formula & space group & functional & calculated electronic band gap [eV] \\
\hline
ZnCdAl$_2$As$_2$O$_2$ & P2$_1$ & DFT-HSE06 & 1.24 \\
ZrTa$_3$Ge$_4$Te$_4$ & I4mm & DFT-r2SCAN & 0.00 \\